{"compound": "rhombohedral ordered Rb0.5Li0.5BCl4", "space_group": "R-3", "method": "r²SCAN shifted to the HSE06 gap", "lowest photon energy with direct absorption coefficient α_dir ≥ 1 μm⁻¹ [eV]": 7.68, "calculated offset of the absorption onset above the band gap [eV]": 0.03, "lowest photon energy with direct absorption coefficient α_dir ≥ 10 μm⁻¹ [eV]": 7.96, "absorption coefficient at 589 nm from direct transitions [per μm]": 0.00, "theoretical maximum power conversion efficiency of a 0.5 μm thick solar cell from direct absorption [%]": 0.0}
{"compound": "trigonal HgMnTeO6", "space_group": "P312", "method": "r²SCAN+U shifted to the HSE06 gap", "lowest photon energy with direct absorption coefficient α_dir ≥ 1 μm⁻¹ [eV]": 3.42, "calculated offset of the absorption onset above the band gap [eV]": 0.65, "lowest photon energy with direct absorption coefficient α_dir ≥ 10 μm⁻¹ [eV]": 3.67, "absorption coefficient at 589 nm from direct transitions [per μm]": 0.00, "theoretical maximum power conversion efficiency of a 0.5 μm thick solar cell from direct absorption [%]": 1.2}
{"compound": "C13H13FO4S", "space_group": "P-1", "method": "r²SCAN+rVV10 shifted to the HSE06 gap", "lowest photon energy with direct absorption coefficient α_dir ≥ 1 μm⁻¹ [eV]": 4.53, "calculated offset of the absorption onset above the band gap [eV]": 0.08, "lowest photon energy with direct absorption coefficient α_dir ≥ 10 μm⁻¹ [eV]": 4.79, "absorption coefficient at 589 nm from direct transitions [per μm]": 0.00, "theoretical maximum power conversion efficiency of a 0.5 μm thick solar cell from direct absorption [%]": 0.0}
{"compound": "triclinic C12H8Cl3NO2S", "space_group": "P-1", "method": "r²SCAN+rVV10 shifted to the HSE06 gap", "lowest photon energy with direct absorption coefficient α_dir ≥ 1 μm⁻¹ [eV]": 4.74, "calculated offset of the absorption onset above the band gap [eV]": 0.01, "lowest photon energy with direct absorption coefficient α_dir ≥ 10 μm⁻¹ [eV]": 4.88, "absorption coefficient at 589 nm from direct transitions [per μm]": 0.00, "theoretical maximum power conversion efficiency of a 0.5 μm thick solar cell from direct absorption [%]": 0.0}
{"compound": "triclinic C8H14N4O6P2", "space_group": "P-1", "method": "r²SCAN+rVV10 shifted to the HSE06 gap", "lowest photon energy with direct absorption coefficient α_dir ≥ 1 μm⁻¹ [eV]": 4.06, "calculated offset of the absorption onset above the band gap [eV]": 0.01, "lowest photon energy with direct absorption coefficient α_dir ≥ 10 μm⁻¹ [eV]": 4.41, "absorption coefficient at 589 nm from direct transitions [per μm]": 0.00, "theoretical maximum power conversion efficiency of a 0.5 μm thick solar cell from direct absorption [%]": 0.0}
{"compound": "Rb2CeU3O12", "space_group": "R-3m", "method": "r²SCAN shifted to the HSE06 gap", "lowest photon energy with direct absorption coefficient α_dir ≥ 1 μm⁻¹ [eV]": 3.87, "calculated offset of the absorption onset above the band gap [eV]": 0.31, "lowest photon energy with direct absorption coefficient α_dir ≥ 10 μm⁻¹ [eV]": 4.03, "absorption coefficient at 589 nm from direct transitions [per μm]": 0.00, "theoretical maximum power conversion efficiency of a 0.5 μm thick solar cell from direct absorption [%]": 0.1}
{"compound": "monoclinic ordered Rb0.5Li0.5VO3", "space_group": "C2/c", "method": "r²SCAN shifted to the HSE06 gap", "lowest photon energy with direct absorption coefficient α_dir ≥ 1 μm⁻¹ [eV]": 4.49, "calculated offset of the absorption onset above the band gap [eV]": 0.10, "lowest photon energy with direct absorption coefficient α_dir ≥ 10 μm⁻¹ [eV]": 4.91, "absorption coefficient at 589 nm from direct transitions [per μm]": 0.00, "theoretical maximum power conversion efficiency of a 0.5 μm thick solar cell from direct absorption [%]": 0.0}
{"compound": "tetragonal ordered Sr0.5Ca0.5Mg15O16", "space_group": "P4/mmm", "method": "r²SCAN shifted to the HSE06 gap", "lowest photon energy with direct absorption coefficient α_dir ≥ 1 μm⁻¹ [eV]": 6.20, "calculated offset of the absorption onset above the band gap [eV]": 0.01, "lowest photon energy with direct absorption coefficient α_dir ≥ 10 μm⁻¹ [eV]": 6.80, "absorption coefficient at 589 nm from direct transitions [per μm]": 0.00, "theoretical maximum power conversion efficiency of a 0.5 μm thick solar cell from direct absorption [%]": 0.0}